When As-site Te in the core of the 30° As-core Shockley partial in AsGa (F-43m) (Burgers vector 1/6⟨112⟩, line along ⟨110⟩, glide plane (111), core structure: glide set, with its core atoms paired along the line, one defect per 16.0 Å of line) is calculated with r2SCAN, the shortest interatomic distance to Te at the core in charge state -1 is 2.58 angstrom, the Löwdin atomic charge of Te at the dislocation core (defect charge state -1) is 0.15 e, the distance of the lowest-energy site from the dislocation core centre, charge state -1 is 0.9 angstrom and the excess Voronoi volume of its most stable site in the clean dislocation core, for charge state -1 is 4.6 %.